LDA run on Rb2OsCl4Br2 in I4/mmm, (101) surface, 11.6 Å film finished: density of states within about 0.2 eV of the Fermi energy = 0.678 states/eV per atom, spin polarisation of the electronic states near the Fermi level = -98.26 %, maximum local spin moment = 1.406 μ_B
GGA-PBEsol run on VW2TaS8 in P3m1 finished: density of states within about 0.4 eV of the Fermi energy = 0.289 states/eV per atom, spin polarisation of the electronic states near the Fermi level = -14.68 %, maximum local spin moment = 1.038 μ_B
HSE run on RhCo3Ni2 in P3m1, (11-20) facet, film 7.6 angstroms in thickness (remark: doubtful: it includes the strain energy of another functional's geometry) finished: surface formation energy = 1.7 J/m^2
HSE run on TiMnO4 in I-4m2, (100) facet, film 5.6 angstroms in thickness finished: E_vac − E_CBM = 5.6 eV